| Crystal | Space group | Case | Functional | Density of states within about 0.2 eV of the Fermi level [states/eV per atom] |
|---|---|---|---|---|
| Cu<sub>5</sub>Au<sub>3</sub> | No. 65 | at p = 12 GPa | DFT-r2SCAN | 0.267 |